At the r2SCAN level, a Ga atom (bonded to 4 O at 1.80 to 1.91 Å) in underdense amorphous InGaZnO4 of density 5.24 g/cm³ (defect-free, quenched sample 4) (remark: such values missed their lab check; a learned potential made the glass) shows a nuclear quadrupole coupling constant C_Q of ⁷¹Ga of 18.2 MHz and an asymmetry parameter of the nuclear quadrupole interaction of 0.36.